DFT results

- Ba5Al5Ge [P-6m2]: r2SCAN EFG V_zz (Ge) 0.90 ×10²¹ V/m², EFG asymmetry parameter η at the Ge site 0.00, Ge NQCC (absolute value) 4.28 MHz, highest ν_NQR(Ge) 0.714 MHz